crystal; space group; functional; result
trigonal ordered Sn0.25Si0.25Ge0.5; P3m1, No. 156; GGA-PBE; "unit-cell parameter a 4.156 angstrom; unit cell dimension c 6.890 angstrom; theoretical density 4.705 g cm⁻³; average nearest-neighbor distance ⟨dNN⟩ 2.499 angstrom; minimum pair distance r_min (H atoms omitted) 2.438 angstrom"
monoclinic Cd2 Cu1 Ge2 O8 Zn1; Pm, No. 6; MACE-MPA-0 (machine-learned potential); "G_Hill 36.77 GPa; isotropic Young's modulus in the Voigt–Reuss–Hill (VRH) scheme 94.41 GPa; max. Γ phonon freq. (computed cell) 604.9 cm-1; VRH Poisson's ratio 0.284; longitudinal acoustic velocity (polycrystalline average) 4.349 km/s; polycrystalline shear wave velocity 2.389 km/s"